- CsCl-type RuTi, In on the Ru site, 1/16 substitution: DFT-r2SCAN length of lattice vector a 3.084 Å, mean dopant–neighbour distance over the 8 closest atoms 2.752 Å, volumetric strain based on volume per atom 1.643 %
- rock-salt hafnium carbide in Fm$\bar{3}$m, F on the C site, dopant: F, 6.25%: DFT-r2SCAN length of lattice vector a 4.649 Å, mean dopant–neighbour distance over the 6 closest atoms 2.454 Å, volumetric strain based on volume per atom 0.547 %
- NiAs-type titanium monoselenide, Ni on the Ti site, 1/18 substitution: DFT-r2SCAN length of lattice vector a 3.489 Å, unit cell dimension c 6.561 Å, mean dopant–neighbour distance over the 6 closest atoms 2.533 Å, volumetric strain based on volume per atom 0.833 %
- Ga$_2$MnV$_3$C$_2$ in P3m1, Ni on the Mn site, 1/4 substitution: DFT-r2SCAN length of lattice vector a 2.921 Å, unit cell dimension c 12.65 Å, mean dopant–neighbour distance over the 3 closest atoms 2.013 Å, volumetric strain based on volume per atom -0.370 %